DFT results

| formula | system | theory | remark | result |
|---|---|---|---|---|
| vacancy on the C sublattice near the nitrided SiO2/4H-SiC interface on the polar faces | 6.4 Å into the 4H-SiC from interface 1, the Si face, (0001), of 4H-SiC against nitrided SiO2, at a site bonded to 4 Si | HSE06 | one site in one model; this method missed its lab check | defect level (+1/0) above EV of a-SiO2 3.99 eV; separation between the amorphous SiO2 conduction-band edge and the +1/0 trap level, EC − Et 3.48 eV; (0/-1) charge transition level above the VBM of 4H-SiC 2.74 eV; E_CBM − ε(0/-1) in 4H-SiC 0.39 eV; defect level (0/-1) above EV of a-SiO2 5.23 eV; separation between the amorphous SiO2 conduction-band edge and the 0/-1 trap level, EC − Et 2.25 eV |
| O_i near the m-ZrO2(001)/a-SiO2 interface | 2.4 Å into the monoclinic ZrO2 from interface 1, bonded to 1 O at charge +2, bonded to 1 Si + 1 Zr at charge -2 | HSE06 | one site in one model; a metastable level; the defect moves or rebonds away from this site; this method missed its lab check | defect level (0/-1) above EV of a-SiO2 3.03 eV; separation between the amorphous SiO2 conduction-band edge and the 0/-1 trap level, EC − Et 4.45 eV; (-1/-2) charge transition level above the VBM of monoclinic ZrO2 2.00 eV; (-1/-2) charge transition level below the CBM of monoclinic ZrO2 3.20 eV; defect level (-1/-2) above EV of a-SiO2 2.54 eV; separation between the amorphous SiO2 conduction-band edge and the -1/-2 trap level, EC − Et 4.93 eV |
| Zn on Si's site near the interface of amorphous SiO2 on amorphous InGaZnO4 (model 2) | 1.6 Å into the amorphous SiO2 from interface 2, at a site bonded to 4 O | HSE06 | one site in one model; includes a wider rearrangement of the stack; involves a charge at which the stack's own anions bond to each other; not converged with the cell's size; this method missed its lab check | defect level (+1/-2) above EV of a-SiO2 2.18 eV; separation between the amorphous SiO2 conduction-band edge and the +1/-2 trap level, EC − Et 5.30 eV |
| nitrogen vacancy near the interface of (1-100)-oriented GaN with SiO2 | in GaN, 3.3 Å from interface 1, bonded to 4 Ga atoms | HSE06 | one site in one model; this method missed its lab check | defect level (+1/0) above EV of a-SiO2 3.92 eV; separation between the amorphous SiO2 conduction-band edge and the +1/0 trap level, EC − Et 3.55 eV; (0/-1) charge transition level above the VBM of GaN 3.05 eV; CTL (0/-1) depth below the GaN CBM 0.16 eV; defect level (0/-1) above EV of a-SiO2 3.95 eV; separation between the amorphous SiO2 conduction-band edge and the 0/-1 trap level, EC − Et 3.53 eV |
| regular O atom (as a self-trapping site) near the interface of amorphous HfO2 on amorphous SiO2 | a-HfO2 side, 1.1 Å from interface 1, site with 2 Hf nearest neighbors | HSE06 | one site in one model; a metastable level; the glass itself may hold the carrier; this method missed its lab check | defect level (+1/0) above EV of a-SiO2 0.94 eV; separation between the amorphous SiO2 conduction-band edge and the +1/0 trap level, EC − Et 6.53 eV |
| near-interfacial V_O center in the SiO2 (amorphous)/β-Ga2O3(-201) stack | 1.0 Å into β-Ga2O3 from interface 1, site bonded to 3 Ga | HSE06 | one site in one model; a metastable level; this method missed its lab check | defect level (+1/0) above EV of a-SiO2 3.12 eV; separation between the amorphous SiO2 conduction-band edge and the +1/0 trap level, EC − Et 4.35 eV |
| a Si vacancy near the interface of SiO2 on Si0.75Ge0.25(110) strained to Si | 6.5 Å into the Si0.75Ge0.25 from interface 2, at a site bonded to 2 Ge + 2 Si | HSE06 | one site in one model; one charge is only metastable; this method missed its lab check | defect level (+1/0) above EV of a-SiO2 3.59 eV; separation between the amorphous SiO2 conduction-band edge and the +1/0 trap level, EC − Et 3.88 eV |
| silicon vacancy near the interface of SiO2 with the (001) surface of relaxed Si0.25Ge0.75 | in the Si0.25Ge0.75, 8.0 Å away from interface 1, site bonded to 3 germanium and 1 silicon atoms | HSE06 | one site in one model; includes a wider rearrangement of the stack; not converged with the cell's size; this method missed its lab check | defect level (-1/-2) above EV of a-SiO2 4.74 eV; separation between the amorphous SiO2 conduction-band edge and the -1/-2 trap level, EC − Et 2.74 eV |
| interstitial O near the interface of SiO2 on Si0.5Ge0.5(001) strained to Si | 3.7 Å into the amorphous SiO2 from interface 2, bonded to 1 O + 1 Si at charge 0, bonded to 2 Si at charge -2 | HSE06 | one site in one model; one charge is only metastable; not converged with the cell's size; its depth differs with its charge; this method missed its lab check | defect level (-1/-2) above EV of a-SiO2 4.05 eV; separation between the amorphous SiO2 conduction-band edge and the -1/-2 trap level, EC − Et 3.43 eV |